Mn2Fe3 in Fmmm, (010) surface, 7.8 Å film by optB88-vdW (remark: doubtful: it includes the strain energy of another functional's geometry) -> surface formation energy 3.0 J/m2
Ag-Cu-Al compound AgCuAl2 in P4mm, (110)-oriented surface, 4.0 Å film by PET-OMat-S (machine-learned potential) -> surface formation energy 1.0 J/m2
Sc5InN6 (scandium indium nitride) in Cmmm, (010)-oriented surface, 6.8 Å film by PET-MAD-S 1.6 (machine-learned potential) -> surface formation energy 1.4 J/m2
Hg2SeTe in R3m, (11-20) surface, 11.2 Å film by r2SCAN+rVV10 (remark: doubtful: it includes the strain energy of another functional's geometry) -> surface formation energy 0.3 J/m2
K2PtH4 (potassium platinum hydride) in I4/mmm, (100)-oriented surface, 5.7 Å film by DFT-PBEsol -> surface formation energy 0.2 J/m2
Hf2ZrC3 (hafnium zirconium carbide) in Immm, (010)-oriented surface, 4.6 Å film by PET-MAD-S 1.6 (machine-learned potential) -> surface formation energy 1.9 J/m2
Cd2HgS2Se in P3m1, (11-20) surface, 6.4 Å film by RPBE (remark: doubtful: it includes the strain energy of another functional's geometry) -> surface formation energy 0.3 J/m2
Ti-Ta-Ru compound TiTaRu2 in P4/mmm, (110)-oriented surface, 4.3 Å film by DFT-PBEsol -> surface formation energy 2.5 J/m2
zinc-blende hafnium(IV) carbide (110) surface in F-43m, 7.1 Å film by DFT (LDA) (remark: doubtful: it includes the strain energy of another functional's geometry) -> surface formation energy 2.3 J/m2; vs experimental value: HfC (phase not stated): mean surface energy 1.825 J/m² (1773 K, multiphase equilibrium)
MgZnO2 in P4/mmm, (110) surface, 6.4 Å film by DFT-PBE -> surface formation energy 0.7 J/m2
akimotoite (MgSiO3) in R-3, (11-20) surface, 7.1 Å film by DFT-r2SCAN -> surface formation energy 1.6 J/m2
L10 CoNi (110) surface, 5.1 Å film by DFT-r2SCAN (remark: doubtful: it includes the strain energy of another functional's geometry) -> surface formation energy 2.5 J/m2